Computed values

trigonal ordered Ga0.5Al0.5Se0.875S0.125 (P3m1) (+3% (0001) biaxial strain) was studied in rVV10, where its atomic volume equals 26.3 A^3/atom.

Within DFT-PBEsol, NbPd6Cu (Amm2) (+2% biaxial strain in the (010) plane) is found to have an atomic volume of 14.8 A^3/atom.